alpha-aluminum(III) oxide (R-3c, no. 167), silicon–lanthanum defect pair (Si_Al–La_Al), q = 0, S = 1/2, approximately C1 symmetry
functional: r2SCAN on HSE06 geometries
remark: this charge is never the stable one
total spin-up minus spin-down population of the Al atoms: 0.03 electrons
total spin-up minus spin-down population of the La atoms: 0.04 electrons
total spin-up minus spin-down population of the O atoms: 0.42 electrons
total spin-up minus spin-down population of the Si atoms: 0.51 electrons

wurtzite aluminium nitride, gold substituting for aluminum (Au_Al), charge state -1, total spin 1/2, approximate point group C3v
functional: HSE06
total spin-up minus spin-down population of the Al atoms: 0.02 electrons
total spin-up minus spin-down population of the Au atoms: 0.40 electrons
total spin-up minus spin-down population of the N atoms: 0.58 electrons